Task: estimate the scalar-relativistic Hartree-Fock result for an isolated pair of neutral Ru and Ba atoms (lowest electronic state found, relative to the separate atoms) (remark: not checked against measurements).
Answer: interaction energy (0.35 Å apart) 9075.6 eV, interaction energy (0.4 Å apart) 6280.7 eV, interaction energy (0.45 Å apart) 4541.4 eV, interaction energy (0.5 Å apart) 3370.4 eV, interaction energy (0.6 Å apart) 1914.0 eV and interaction energy (0.7 Å apart) 1110.4 eV